Formula  Symmetry  Method  Result
Zn7Nb6  R-3m, No. 166  rev-vdW-DF2  closest Nb–Nb separation 2.434 Å; shortest niobium-zinc distance 2.830 Å; closest Zn–Zn separation 2.488 Å
gaseous [TaF5]2  -  PBE0-D3(BJ)  dipole moment μ 0.00 D; ε_HOMO -12.50 eV; calculated HOMO-LUMO separation 9.38 eV; zero point energy 62.7 kJ/mol; absolute entropy at 298 K (standard state) 523 J/(mol K); harmonic vibrational frequency of the most intense IR band 697 1/cm